{"formula": "CaRu2P2", "sg": "I4/mmm", "xc": "DFT-HSE06", "density of states within about 0.2 eV of the Fermi level [states/eV per atom]": 0.204}
{"formula": "YZrCu2", "sg": "Amm2", "case": "at the lattice parameters of YZrPd2", "xc": "DFT-PBEsol", "density of states within about 0.2 eV of the Fermi level [states/eV per atom]": 1.062, "mean Fermi velocity [10⁵ m/s]": 2.001, "Drude plasma energy (mean over directions) [eV]": 2.777, "resistivity times mean free path, ρλ (mean over directions) [10⁻¹⁶ Ω m²]": 16.55}
{"formula": "PdGeTe", "sg": "Pmn21", "xc": "DFT-PBEsol", "density of states within about 0.2 eV of the Fermi level [states/eV per atom]": 0.367, "shear modulus (Hill average) [GPa]": 32.85, "Young's modulus (Hill average) [GPa]": 88.79, "Drude plasma energy (mean over directions) [eV]": 3.422, "resistivity times mean free path, ρλ (mean over directions) [10⁻¹⁶ Ω m²]": 22.61, "Poisson's ratio (Hill average)": 0.352}
{"formula": "ScHfRhZn", "sg": "P4mm", "xc": "DFT-HSE06", "remark": "doubtful", "density of states within about 0.2 eV of the Fermi level [states/eV per atom]": 0.598, "mean Fermi velocity [10⁵ m/s]": 3.569}
{"formula": "MoCo2Au2", "sg": "P-3m1", "xc": "r2SCAN+SOC", "density of states within about 0.2 eV of the Fermi level [states/eV per atom]": 0.823, "largest spin moment on one atom [μB]": 1.824, "largest orbital moment on one atom, in size [μB]": 0.084}
{"formula": "Li3Ga", "sg": "Fm-3m", "xc": "HSE12s", "density of states within about 0.2 eV of the Fermi level [states/eV per atom]": 0.354, "mean Fermi velocity [10⁵ m/s]": 9.189}
{"formula": "PdMnO2", "sg": "R-3m", "case": "at the lattice parameters of PdCoO2", "xc": "DFT-PBEsol", "density of states within about 0.2 eV of the Fermi level [states/eV per atom]": 0.444, "mean Fermi velocity [10⁵ m/s]": 2.925, "spin polarisation near the Fermi level [%]": -60.93, "largest spin moment on one atom [μB]": 1.940}
{"formula": "Pt2CuAl", "sg": "Pmmm", "xc": "DFT-HSE06", "density of states within about 0.2 eV of the Fermi level [states/eV per atom]": 0.174, "energy relative to the I4/mmm structure [meV/atom]": 23.77}
{"formula": "CsCl-type RuZr", "xc": "DFT-HSE06", "density of states within about 0.2 eV of the Fermi level [states/eV per atom]": 0.192, "mean Fermi velocity [10⁵ m/s]": 8.151}
{"formula": "Sc2PBi", "sg": "P6_3/mmc", "case": "at a pressure of 1 GPa", "xc": "DFT-r2SCAN", "density of states within about 0.2 eV of the Fermi level [states/eV per atom]": 0.438}
{"formula": "Ti2AlN", "sg": "R-3m", "xc": "DFT-r2SCAN", "density of states within about 0.2 eV of the Fermi level [states/eV per atom]": 0.441, "mean Fermi velocity [10⁵ m/s]": 3.542, "Drude plasma energy (mean over directions) [eV]": 3.761, "Drude plasma energy (in the basal plane) [eV]": 3.771, "Drude plasma energy (along c) [eV]": 3.740, "resistivity times mean free path, ρλ (mean over directions) [10⁻¹⁶ Ω m²]": 14.93}
{"formula": "InSnSb", "sg": "P3m1", "xc": "LAK", "density of states within about 0.2 eV of the Fermi level [states/eV per atom]": 0.359, "mean Fermi velocity [10⁵ m/s]": 7.407}
{"formula": "Mg2YAg3", "sg": "P4/mmm", "xc": "HSE12s", "density of states within about 0.2 eV of the Fermi level [states/eV per atom]": 0.414}
{"formula": "LaPt2Ge2", "sg": "I4/mmm", "case": "at the lattice parameters of LaNi2Ge2", "xc": "AM05", "density of states within about 0.2 eV of the Fermi level [states/eV per atom]": 0.650}
{"formula": "Ba2MgInZn2Ga4", "sg": "C222", "xc": "DFT-HSE06", "remark": "doubtful", "density of states within about 0.2 eV of the Fermi level [states/eV per atom]": 0.354}
{"formula": "CrNbC2", "sg": "Pmm2", "xc": "DFT (LDA)", "density of states within about 0.2 eV of the Fermi level [states/eV per atom]": 0.767, "mean Fermi velocity [10⁵ m/s]": 2.730}